Calculated properties

formula & space group & functional & result \\
\hline
Ca$_{5}$Bi$_{3}$O & I4/mcm, No. 140 & r2SCAN+rVV10 & volume 28 Å³/atom \\
CaS$_{3}$O$_{10}$ & P2$_{1}$/c, No. 14 & HSE06 & calculated least direct gap 7.28 eV \\